Calculated properties

According to optB86b-vdW, the nickel platinum silicide NiPt3Si4 (No. 6) (remark: doubtful: it includes the strain energy of another functional's geometry) has a mixing energy relative to NiSi and PtSi in the Pnma structure of -1.094 meV/atom.